According to r²SCAN, Hf$_{\mathrm{Ga}}$ in GaP (spin magnetic moments of 0 and 1 μB in charge states +1 and 0, respectively) (remark: from an extrapolated curve; such barriers missed their lab check, and real ones can be far lower) has a classical e⁻ capture barrier (CCD curve crossing, q$_{initial}$ = +1) of 0.75 eV. According to HISS, Zr$_{\mathrm{i}}$ in monoclinic ZrO$_2$ (P2$_1$/c) (spin magnetic moments of 0 and 1 μB in charge states +2 and +1, respectively) (remark: a lower electronic state was found; such barriers missed their lab check, and real ones can be far lower) has a classical e⁻ capture barrier (CCD curve crossing, q$_{initial}$ = +2) of 0.17 eV and a nonradiative electron capture barrier in the Marcus approximation, charge state +2 before capture of 0.15 eV. According to DD-r2SCAN, Mo$_{\mathrm{Ga}}$ in β-Ga$_2$O$_3$ (on Ga bonded to 4 O at 1.84 Å on average, magnetization 0 μB per cell at charge +3 and 1 μB per cell at charge +2, not the lowest-energy form at charge +2) (remark: the host also self-traps holes; such barriers missed their lab check, and real ones can be far lower) has an E$_b$,p (classical, CC diagram, q = +2 before capture) of 0.21 eV and a Marcus-theory energy barrier to hole capture, initial charge +2 of 0.17 eV. According to HSE, Bi$_{\mathrm{La}}$ in hexagonal La$_2$O$_3$ (μ$_{tot}$(q = 0) = 0 μB, μ$_{tot}$(q = -1) = 1 μB, q = 0 in a metastable atomic configuration) (remark: one charge is never the lowest (negative U); the host also self-traps holes; such barriers missed their lab check, and real ones can be far lower) has an E$_b$,p (classical, CC diagram, q = -1 before capture) of 2.04 eV. At the HISS level, Li$_{\mathrm{Al}}$ in AlN (spin magnetic moments of 2 and 1 μB in charge states 0 and -1, respectively) (remark: from an extrapolated curve; such barriers missed their lab check, and real ones can be far lower) shows an E$_b$,p (classical, CC diagram, q = -1 before capture) of 0.13 eV. At the HISS level, the (O$_{\mathrm{i}}$ + Ga$_{\mathrm{Zn}}$) complex in InGaZnO$_4$ (P2/m) (ordered cations, spin moment of 1 μB in the 0 charge state and 0 μB in the -1 charge state) (remark: one charge is never the lowest (negative U); such barriers missed their lab check, and real ones can be far lower) shows a classical e⁻ capture barrier (CCD curve crossing, q$_{initial}$ = 0) of 0.00 eV, a nonradiative electron capture barrier in the Marcus approximation, charge state 0 before capture of 0.00 eV, an E$_b$,p (classical, CC diagram, q = -1 before capture) of 0.19 eV and a Marcus-theory energy barrier to hole capture, initial charge -1 of 0.03 eV. According to HISS, Cu$_{\mathrm{Si}}$ in sinoite (Si$_2$N$_2$O) (spin magnetic moments of 4 and 3 μB in charge states +1 and 0, respectively) (remark: from an extrapolated curve; such barriers missed their lab check, and real ones can be far lower) has an E$_b$,p (classical, CC diagram, q = 0 before capture) of 0.00 eV. At the HSE level, W on Si's site in 3C-SiC (F-43m) (net spin 1 μB at charge +1 and 2 μB at charge 0) (remark: from an extrapolated curve; such barriers missed their lab check, and real ones can be far lower) shows an E$_b$,p (classical, CC diagram, q = 0 before capture) of 1.66 eV. According to r²SCAN, the (V$_{\mathrm{O}}$ + C$_{\mathrm{Si}}$) complex in quartz (SiO$_2$) (P3$_2$21) (μ$_{tot}$(q = 0) = 0 μB, μ$_{tot}$(q = -1) = 1 μB, q = -1 in a metastable atomic configuration) (remark: one vibration describes it poorly; from an extrapolated curve; such barriers missed their lab check, and real ones can be far lower) has a classical e⁻ capture barrier (CCD curve crossing, q$_{initial}$ = 0) of 0.47 eV, a nonradiative electron capture barrier in the Marcus approximation, charge state 0 before capture of 0.35 eV and a Marcus-theory energy barrier to hole capture, initial charge -1 of 2.28 eV. According to r²SCAN, In$_{\mathrm{P}}$ in InP (spin magnetic moments of 3 and 2 μB in charge states +1 and 0, respectively) (remark: from an extrapolated curve; such barriers missed their lab check, and real ones can be far lower) has a classical e⁻ capture barrier (CCD curve crossing, q$_{initial}$ = +1) of 0.11 eV. At the HISS level, Au$_{\mathrm{Zn}}$ in ZnO (spin magnetic moments of 1 and 0 μB in charge states +2 and +1, respectively) (remark: such barriers missed their lab check, and real ones can be far lower) shows a classical e⁻ capture barrier (CCD curve crossing, q$_{initial}$ = +2) of 1.19 eV, a nonradiative electron capture barrier in the Marcus approximation, charge state +2 before capture of 1.64 eV, an E$_b$,p (classical, CC diagram, q = +1 before capture) of 0.03 eV and a Marcus-theory energy barrier to hole capture, initial charge +1 of 0.04 eV. According to DD-r2SCAN, the (O$_{\mathrm{i}}$ + H$_{\mathrm{i}}$) complex in bixbyite In$_2$O$_3$ (μ$_{tot}$(q = +2) = 1 μB, μ$_{tot}$(q = +1) = 0 μB, q = +2 in a metastable atomic configuration) (remark: the pair isn't bound at some charges; such barriers missed their lab check, and real ones can be far lower) has a classical e⁻ capture barrier (CCD curve crossing, q$_{initial}$ = +2) of 0.31 eV. At the HISS level, Os on Sn's site in rutile SnO2 (P42/mnm) (net spin 2 μB at charge +2 and 3 μB at charge +1, in a metastable form at charge +2) (remark: from an extrapolated curve; such barriers missed their lab check, and real ones can be far lower) shows an E$_b$,p (classical, CC diagram, q = +1 before capture) of 0.00 eV. According to HSE, F on N's site next to Ge on Ga's site in wurtzite GaN (P63mc) (net spin 0 μB at charge +3 and 1 μB at charge +2) (remark: one charge is never the lowest (negative U); the pair isn't bound at some charges; one vibration describes it poorly; from an extrapolated curve; such barriers missed their lab check, and real ones can be far lower) has a classical e⁻ capture barrier (CCD curve crossing, q$_{initial}$ = +3) of 0.00 eV, a nonradiative electron capture barrier in the Marcus approximation, charge state +3 before capture of 0.00 eV and a Marcus-theory energy barrier to hole capture, initial charge +2 of 0.00 eV. According to DD-r2SCAN, Ta$_{\mathrm{Ga}}$ in GaAs (spin magnetic moments of 1 and 2 μB in charge states +1 and 0, respectively) (remark: from an extrapolated curve; such barriers missed their lab check, and real ones can be far lower) has an E$_b$,p (classical, CC diagram, q = 0 before capture) of 0.51 eV. According to DD-r2SCAN, Cu$_{\mathrm{Al}}$ in rhombohedral LaAlO$_3$ (R$\bar{3}$c) (spin magnetic moments of 0 and 1 μB in charge states +2 and +1, respectively) (remark: the spin is unsure; a lower electronic state was found; such barriers missed their lab check, and real ones can be far lower) has an E$_b$,p (classical, CC diagram, q = +1 before capture) of 0.05 eV and a Marcus-theory energy barrier to hole capture, initial charge +1 of 0.06 eV.